Computed values

Within r2SCAN, a Ga atom (bonded to 4 O; to 5 O without the defect; 3.74 Å from the defect) at an O vacancy holding one H (charge -1; as H on metal; the missing O was bonded to 2 In, 1 Ga and 1 Zn; nearest metals Zn at 1.6 Å, In at 2.0 Å, In at 2.7 Å, Ga at 3.3 Å and Zn at 3.4 Å) in low-density amorphous InGaZnO4 (5.53 g/cm³) (remark: not checked against measurements; a learned potential made the glass; metals trap two of the electrons, and in HSE06 such forms are almost never as stable as charge +1; includes a lasting rearrangement of the glass; without the cell's charged background, about 0.2 eV higher per unit of positive charge; with the core hole its sign may differ) is found to have a Ga 1s binding energy shift in the initial-state approximation, relative to the Ga mean in the pristine film of 0.06 eV and a defect-induced initial-state shift in the Ga 1s binding energy of the same atom of 0.27 eV.